Calculated properties

When the reaction Si-H + HCl → Si-Cl + H2 of one molecule with one Si-H bond in non-crystalline SiCN hydrogenated to 39 at.% H (cell formula Si36N22C28H54) (single site chosen for low TS energy, bond length: 1.49 Å, attacked Si coordination: 1 H + 1 N + 2 C, leaving H coordination: 1 Si) is calculated with transition-state theory on r²SCAN+rVV10 (remark: not checked against measurements; the glass is a bond-switching model; no tunnelling or back reaction), the log10 of the prefactor in s⁻¹ (including the zero-point term, 25 °C) is 12.9, the log10 of the rate constant in s⁻¹ (once the molecule is beside the bond, 400 °C) is 4.5, the log10 of the rate per bond in s⁻¹ (in equilibrium with the gas at 1 bar, 400 °C) is 0.6, the log10 of the prefactor in s⁻¹ (including the zero-point term, 400 °C) is 12.8, the log10 of the rate constant in s⁻¹ (once the molecule is beside the bond, 900 °C) is 8.0 and the log10 of the rate per bond in s⁻¹ (in equilibrium with the gas at 1 bar, 900 °C) is 3.2.
We ran transition-state theory on r²SCAN+rVV10 on the reaction Si-CH3 + HCl → Si-Cl + CH4 of one molecule with one Si-CH3 bond in porous organosilicate glass (SiCOH) with a CH3:Si ratio of 2:3 (Si27C18O45H54 model) (for one representative 1.84 Å Si–C bond, attacked Si coordinated by 3 O and 1 C, leaving C by 3 H and 1 Si, at 111°, 111° and 112° to the breaking bond) (remark: not checked against measurements; the glass is a bond-switching model; no tunnelling or back reaction) and found that its log10 of the prefactor in s⁻¹ (including the zero-point term, 900 °C) is 12.3.